{"compound": "cubic BaSn", "space_group": "Pm-3m", "method": "r²SCAN, from the optical spectrum", "intraband plasma energy ħω_p [eV]": 5.13}
{"compound": "cubic LiMgAuSb", "space_group": "F-43m", "method": "DFT (r2SCAN)", "atomic volume [A^3/atom]": 19.7}
{"compound": "monoclinic AgBi5Te8", "space_group": "C2/m", "system": "temperature: 300", "method": "Boltzmann equation in PET-OMAD, on a structure that the potential relaxed and DFT didn't", "average phonon thermal conductivity at 300 K from Boltzmann transport with an ML potential [W/m-K]": 0.43, "lattice contribution to the thermal conductivity at 300 K, maximum over all directions (Boltzmann transport, machine-learnt potential) [W/m-K]": 0.63, "min. principal κL (300 K, BTE, MLIP) [W/m-K]": 0.26, "anisotropy factor κ_lat(max)/κ_lat(min) at T = 300 K from the BTE with MLIP force constants": 2.42, "mean phonon thermal conductivity κph at 300 K for isotopically pure material (Boltzmann transport, machine-learned force field) [W/m-K]": 0.43, "mean ratio of phonon linewidth to phonon frequency at 300 K from the Boltzmann equation with MLIP force constants [%]": 7.8}
{"compound": "LiSrBiSe3", "space_group": "Imm2", "method": "DFT (r2SCAN)", "electronic part of the relative permittivity (εel)": 10.62}
{"compound": "tetragonal Ti5MoAu2", "space_group": "P-4m2", "method": "r²SCAN+rVV10, from the optical spectrum", "intraband plasma energy ħω_p [eV]": 2.99}
{"compound": "Be7SiN6", "space_group": "Cm", "method": "DFT (r2SCAN)", "density [g/cm³]": 2.87, "decomposition energy (negative if stable) [meV atom⁻¹]": 36, "cohesive energy per atom [eV/atom]": 5.52}
{"compound": "K3Au3Bi2", "space_group": "R-3m", "method": "r²SCAN+rVV10", "electron effective mass for density of states calculations [m₀]": 0.41, "m*e along the lightest axis [m₀]": 0.13, "maximum directional electron effective mass [m₀]": 6.23, "vertical energy gap from the conduction band edge to the next band up [eV]": 1.04, "density of states effective mass of holes mdh [m₀]": 1.83, "effective hole mass mh* along the direction of smallest mass [m₀]": 0.39}
{"compound": "trigonal Te2Se", "space_group": "P3m1", "method": "r²SCAN with independent particles and optB86b-vdW's gap", "IPA optical dielectric constant": 92.01, "spread in the absorption edge across light polarizations [eV]": 0.01}
{"compound": "cubic Rb2AgBiF6", "space_group": "Fm-3m", "method": "hybrid DFT (HSE06)", "calculated minimum direct band gap [eV]": 4.88}
{"compound": "cubic MgHf3N4", "space_group": "Pm-3m", "method": "DFT (r2SCAN)", "ΔEf [eV/atom]": -1.83}
{"compound": "tetragonal platinum difluoride", "space_group": "P42/mnm", "method": "DFT (r2SCAN)", "ΔEf [eV/atom]": -0.96}
{"compound": "tetragonal BaSeS2", "space_group": "P-421m", "method": "DD-RSH-CAM with spin-orbit coupling", "calculated DD-RSH-CAM minimum direct gap minus fundamental gap [eV]": 0.00}